amorphous Si36Ge8Se56
functional: r2SCAN+rVV10
remark: a learned potential made the glass
clamped-ion relative permittivity: 6.15
static permittivity εs: 8.17

amorphous La₂₁.₈Si₁₅.₂O₆₃
functional: r2SCAN+rVV10
remark: a learned potential made the glass
clamped-ion relative permittivity: 3.49
static permittivity εs: 17.2

amorphous Ge30Sb8Se35Te27
functional: r2SCAN+rVV10
remark: a learned potential made the glass
clamped-ion relative permittivity: 10.6
static permittivity εs: 20.2

amorphous In35Mg29Sn23Hf13 oxide
functional: r2SCAN+rVV10
remark: a learned potential made the glass
clamped-ion relative permittivity: 4.02
static permittivity εs: 16.7

amorphous AsSb₂Te₂
functional: r2SCAN+rVV10
remark: a learned potential made the glass
clamped-ion relative permittivity: 22.6
static permittivity εs: 50.0

amorphous Ge₂₉.₁Al₃.₄La₁.₇O₆₅.₈
functional: r2SCAN+rVV10
remark: a learned potential made the glass
clamped-ion relative permittivity: 2.83
static permittivity εs: 7.20

melt-quenched amorphous Si₀.₄₈B₀.₃Al₀.₁₄Sr₀.₀₈Ox
functional: r2SCAN+rVV10
remark: a learned potential made the glass
clamped-ion relative permittivity: 2.31
static permittivity εs: 4.88

amorphous Zr₂₉Hf₄.₃O₆₆.₇
functional: r2SCAN+rVV10
remark: a learned potential made the glass
clamped-ion relative permittivity: 4.78
static permittivity εs: 28.1

amorphous Al₂₆.₉Li₁₅.₅Si₃.₂O₅₄.₄
functional: r2SCAN+rVV10
remark: a learned potential made the glass
clamped-ion relative permittivity: 2.59
static permittivity εs: 7.80

amorphous Y₃₂.₃Al₈.₆O₅₅N₄.₁
functional: r2SCAN+rVV10
remark: a learned potential made the glass
clamped-ion relative permittivity: 3.91
static permittivity εs: 17.7

amorphous arsenic-selenium-sulfur (13 at.% As, 58 at.% Se and 29 at.% S)
functional: r2SCAN+rVV10
remark: a learned potential made the glass
clamped-ion relative permittivity: 6.54
static permittivity εs: 8.68

amorphous Zn₂₅.₂In₁₀Sn₈.₂O₅₆.₆
functional: r2SCAN+rVV10
remark: a learned potential made the glass
clamped-ion relative permittivity: 4.42
static permittivity εs: 15.9

amorphous Zn₂₉.₃Ga₇.₅Ge₇.₅O₅₅.₇
functional: r2SCAN+rVV10
remark: a learned potential made the glass
clamped-ion relative permittivity: 3.83
static permittivity εs: 12.6

amorphous Ta₂₀.₄Al₈.₅Zr₂.₅O₆₈.₇
functional: r2SCAN+rVV10
remark: a learned potential made the glass
clamped-ion relative permittivity: 3.79
static permittivity εs: 14.4

amorphous Ti₉.₂Nb₈Ta₇.₄Hf₆.₂O₆₉.₂
functional: r2SCAN+rVV10
remark: a learned potential made the glass
clamped-ion relative permittivity: 4.65
static permittivity εs: 21.8

amorphous Si:H (54 at.% Si and 46 at.% H, density 1.704 g/cm³)
functional: r2SCAN+rVV10
remark: a learned potential made the glass
clamped-ion relative permittivity: 7.47
static permittivity εs: 9.10